DFT results

Sr2Rh2Ge [Fdd2] | r2SCAN meta-GGA | mean Bader basin volume (Sr) 19.9 Å³ | mean Bader basin volume (Rh) 26.9 Å³ | mean Bader basin volume (Ge) 22.7 Å³
K2Zn3AlF12 [R-3m] | r2SCAN meta-GGA | mean Bader basin volume (K) 23.2 Å³ | mean Bader basin volume (Zn) 7.9 Å³ | mean Bader basin volume (Al) 3.0 Å³ | mean Bader basin volume (F) 14.8 Å³
TiVO3 [P1] | r²SCAN+U | mean Bader basin volume (Ti) 7.1 Å³ | mean Bader basin volume (V) 9.1 Å³ | mean Bader basin volume (O) 12.0 Å³
C15H17BrN2O4 [P21] | r²SCAN+rVV10 | mean Bader basin volume (C) 8.8 Å³ | mean Bader basin volume (H) 6.2 Å³ | mean Bader basin volume (O) 16.8 Å³ | mean Bader basin volume (N) 12.1 Å³ | mean Bader basin volume (Br) 38.0 Å³
MgRh3C [Pm-3m] | r2SCAN meta-GGA | mean Bader basin volume (Mg) 5.5 Å³ | mean Bader basin volume (Rh) 17.7 Å³ | mean Bader basin volume (C) 7.1 Å³
Ti6SiAs2 [P-62m] | r2SCAN meta-GGA | mean Bader basin volume (Ti) 11.9 Å³ | mean Bader basin volume (Si) 22.7 Å³ | mean Bader basin volume (As) 24.2 Å³
RaBeCl4 [Pnna] | r²SCAN+rVV10 | mean Bader basin volume (Ra) 30.6 Å³ | mean Bader basin volume (Be) 1.8 Å³ | mean Bader basin volume (Cl) 32.7 Å³
Sr3CaRh [C2/m] | r2SCAN meta-GGA | mean Bader basin volume (Sr) 34.0 Å³ | mean Bader basin volume (Ca) 38.9 Å³ | mean Bader basin volume (Rh) 59.3 Å³
ScCuAuAl [F-43m] | r2SCAN meta-GGA | mean Bader basin volume (Sc) 10.3 Å³ | mean Bader basin volume (Cu) 17.0 Å³ | mean Bader basin volume (Au) 26.9 Å³ | mean Bader basin volume (Al) 10.5 Å³
Sc5GeS5 [C2/m] | r2SCAN meta-GGA | mean Bader basin volume (Sc) 10.6 Å³ | mean Bader basin volume (Ge) 28.4 Å³ | mean Bader basin volume (S) 27.4 Å³
Tb(OH)2Cl [P21/m] | r2SCAN meta-GGA | mean Bader basin volume (Tb) 13.9 Å³ | mean Bader basin volume (O) 13.1 Å³ | mean Bader basin volume (H) 2.2 Å³ | mean Bader basin volume (Cl) 26.9 Å³
CsLiThS3 [Cmcm] | r²SCAN+rVV10 | mean Bader basin volume (Cs) 37.7 Å³ | mean Bader basin volume (Li) 3.5 Å³ | mean Bader basin volume (Th) 21.0 Å³ | mean Bader basin volume (S) 35.5 Å³
Sc2MoO6 [P42/mnm] | r2SCAN meta-GGA | mean Bader basin volume (Sc) 8.4 Å³ | mean Bader basin volume (Mo) 8.4 Å³ | mean Bader basin volume (O) 13.3 Å³
Fr4Be3O5 [C2/c] | r2SCAN meta-GGA | mean Bader basin volume (Fr) 35.0 Å³ | mean Bader basin volume (Be) 1.6 Å³ | mean Bader basin volume (O) 18.7 Å³
Ir5InGa4 [P4/mmm] | r2SCAN meta-GGA | mean Bader basin volume (Ir) 18.3 Å³ | mean Bader basin volume (In) 14.4 Å³ | mean Bader basin volume (Ga) 9.7 Å³
TaNb12Rh3 [Pmmm] | r2SCAN meta-GGA | mean Bader basin volume (Ta) 20.1 Å³ | mean Bader basin volume (Nb) 16.1 Å³ | mean Bader basin volume (Rh) 21.6 Å³
K3NaNp3Se8 [R-3m] | r²SCAN+rVV10 | mean Bader basin volume (K) 22.1 Å³ | mean Bader basin volume (Na) 9.3 Å³ | mean Bader basin volume (Np) 20.6 Å³ | mean Bader basin volume (Se) 39.6 Å³
Ba5P3 [C2/m] | r²SCAN+rVV10 | mean Bader basin volume (Ba) 31.8 Å³ | mean Bader basin volume (P) 40.6 Å³
K2FeNpO6 [Fm-3m] | r²SCAN+U | mean Bader basin volume (K) 16.2 Å³ | mean Bader basin volume (Fe) 7.7 Å³ | mean Bader basin volume (Np) 13.0 Å³ | mean Bader basin volume (O) 13.3 Å³
Ba2YSb2 [Ibam] | r²SCAN+rVV10 | mean Bader basin volume (Ba) 33.2 Å³ | mean Bader basin volume (Y) 20.4 Å³ | mean Bader basin volume (Sb) 58.6 Å³
BaCoAl4Si2 [P4/mmm] | r2SCAN meta-GGA | mean Bader basin volume (Ba) 23.4 Å³ | mean Bader basin volume (Co) 30.3 Å³ | mean Bader basin volume (Al) 9.4 Å³ | mean Bader basin volume (Si) 27.6 Å³
Ti6SiBi2 [P-62m] | r2SCAN meta-GGA | mean Bader basin volume (Ti) 13.2 Å³ | mean Bader basin volume (Si) 24.0 Å³ | mean Bader basin volume (Bi) 32.3 Å³
Dy4Si2O7S3 [I41/amd] | r2SCAN meta-GGA | mean Bader basin volume (Dy) 14.0 Å³ | mean Bader basin volume (Si) 2.7 Å³ | mean Bader basin volume (O) 13.0 Å³ | mean Bader basin volume (S) 26.1 Å³
Hf4O [R-3] | r2SCAN meta-GGA | mean Bader basin volume (Hf) 20.3 Å³ | mean Bader basin volume (O) 9.9 Å³
NaSrBr2Cl [Cmcm] | r²SCAN+rVV10 | mean Bader basin volume (Na) 9.2 Å³ | mean Bader basin volume (Sr) 18.9 Å³ | mean Bader basin volume (Br) 38.2 Å³ | mean Bader basin volume (Cl) 33.6 Å³
Cs2Te5 [Cmcm] | r²SCAN+rVV10 | mean Bader basin volume (Cs) 39.1 Å³ | mean Bader basin volume (Te) 42.8 Å³
Ti2MoCo [P4/mmm] | r2SCAN meta-GGA | mean Bader basin volume (Ti) 10.2 Å³ | mean Bader basin volume (Mo) 20.2 Å³ | mean Bader basin volume (Co) 17.5 Å³
Zr4Nb3 [P21/m] | r2SCAN meta-GGA | mean Bader basin volume (Zr) 20.2 Å³ | mean Bader basin volume (Nb) 21.8 Å³
Sc5Al2Sn [I4/mcm] | r2SCAN meta-GGA | mean Bader basin volume (Sc) 14.5 Å³ | mean Bader basin volume (Al) 31.7 Å³ | mean Bader basin volume (Sn) 40.1 Å³
CuFeIrO6 [C2/c] | r²SCAN+U | mean Bader basin volume (Cu) 9.1 Å³ | mean Bader basin volume (Fe) 6.9 Å³ | mean Bader basin volume (Ir) 10.6 Å³ | mean Bader basin volume (O) 11.3 Å³
ScAu4In [Cmmm] | r2SCAN meta-GGA | mean Bader basin volume (Sc) 10.4 Å³ | mean Bader basin volume (Au) 21.2 Å³ | mean Bader basin volume (In) 15.6 Å³
LaAg3(CN)6·3H2O [P63/mcm] | r²SCAN+rVV10 | mean Bader basin volume (Ag) 22.4 Å³ | mean Bader basin volume (La) 17.7 Å³ | mean Bader basin volume (C) 12.5 Å³ | mean Bader basin volume (O) 17.3 Å³ | mean Bader basin volume (N) 19.3 Å³ | mean Bader basin volume (H) 2.0 Å³